1. tin tantalum molybdenum selenide (SnTaMoSe6) (P3m1): PBE electronic DOS in a window of about ±0.2 eV centered on the Fermi energy 0.385 states/eV per atom
2. TiSTe, atomically thin sheet, in-plane εxx = εyy = +1%: PBE mean nearest-neighbour (NN) spacing 2.547 Å, thickness d from the bottommost to the topmost atom 3.076 Å, shortest bond length from Ti to its first coordination sphere 2.410 Å, maximum first-shell bond length around titanium 2.410 Å
3. alpha-gallium(III) arsenate, (0001) plane strained biaxially by +1%: PBE (remark: doubtful) hole effective mass mh* harmonically averaged over directions 5.491 m₀
4. titanium molybdenum niobium sulfide (TiMo2NbS8) (P3m1): r²SCAN+rVV10 electronic DOS in a window of about ±0.4 eV centered on the Fermi energy 0.277 states/eV per atom
5. rubidium copper titanium nitride (RbCuTiN2) (P-4m2): PBE hole effective mass mh* harmonically averaged over directions 1.465 m₀
6. Rb2KAsF6 (Fm-3m), lattice parameters set to Rb2KInF6 values: r2SCAN hole effective mass mh* harmonically averaged over directions 2.172 m₀
7. cadmium arsenide (CdAs) (Pbca): HSE06@PBE calculated bandgap energy 0.59 eV
8. strontium zirconium niobium oxide (Sr2ZrNbO6) (P4/mmm): SevenNet-0 (machine-learned potential) K0 157 GPa